DFT results

* Zn$_{2}$P$_{2}$Se$_{6}$ (space group R$\bar{3}$, No. 148): r2SCAN+rVV10 mean Bader basin volume (Zn) 12.5 Å³, mean Bader basin volume (P) 14.8 Å³, mean Bader basin volume (Se) 28.8 Å³
* Ba3Mg4Au4 (space group I-43m): r²SCAN mean Bader basin volume (Ba) 30.9 Å³, mean Bader basin volume (Mg) 8.1 Å³, mean Bader basin volume (Au) 46.5 Å³